DFT results

At the r2SCAN, against HSE06's band edges level, an Al_i center in clinoenstatite (MgSiO3) shows a depth ΔE of the deepest defect level from the closer of E_c and E_v of 2.16 eV.

At the RPBE level, RhNb7 in R-3m, rhombohedral shows a DFT-RPBE adsorption energy E_ads of N of -2.10 eV.

According to HSE06, AgCsTe2 in C2/m, monoclinic has a calculated minimum direct energy gap of 1.04 eV and a bandgap calculated with spin–orbit coupling (SOC) of 0.73 eV.

At the r2SCAN level, Sr2SiO4 in Pnma, orthorhombic shows a shear modulus of elasticity of 39 GPa and an E-modulus of 102 GPa.